Calculated properties

(10-12) Pd20In4B3 surface [P-3m1] | r²SCAN | surface energy per unit area: 1.47 J m-2
Sc7O6N2 [Fm-3m] | r²SCAN | compression modulus: 179 GPa